Within r2SCAN with HSE06 band edges, O on the F site (OF) in AuOF in No. 148 (atomic chemical potentials pinned by the products of host decomposition) (remark: further charges may be stable) is found to have a defect formation energy ΔHD,q (q = 0, EF = EV) of 1.52 eV and a defect formation energy ΔHD,q (q = -1, EF = EV) of 4.74 eV.
Interstitial N in In2AlN3 in Cmc21 (in equilibrium with the phases into which the crystal would decompose) was studied in r2SCAN with HSE06 band edges, where its defect formation energy ΔHD,q (q = +3, EF = EV) equals 1.81 eV, its defect formation energy ΔHD,q (q = +2, EF = EV) equals 1.60 eV, its defect formation energy ΔHD,q (q = +1, EF = EV) equals 2.18 eV, its defect formation energy ΔHD,q (q = 0, EF = EV) equals 4.12 eV and its defect formation energy ΔHD,q (q = -1, EF = EV) equals 6.53 eV.